Calculated properties

compound  space group  system  functional  result  experiment
NaNbO3  Pm-3m  -  r2SCAN meta-GGA  lattice constant a 3.946 Å; density 4.428 g/cm³; mean distance to the nearest neighbour 2.137 Å  a = 3.949 Å (cubic perovskite); NaNbO3 (orthorhombic, Pbcm): density = 4.55 g/cm³
cubic LiCuTi4S8  F-43m, no. 216  +2% uniaxial strain along [111], other dimensions held  PET-OMAD-S (machine-learned potential)  energy relative to the unstrained cell 2.708 meV/atom; uniaxial stress, positive in tension 2.452 GPa  -
tetragonal ordered Hf0.5Ti0.5V2H4  I-4, no. 82  at 16 GPa  DFT-LDA  density of states within about 0.4 eV of the Fermi level 0.488 states/eV per atom  -
tetragonal La2FeAlO6  P4/mmm, no. 123  -  DFT (PBE)  density of states within about 0.2 eV of the Fermi level 0.261 states/eV per atom; spin polarisation near the Fermi level -58.53 %  -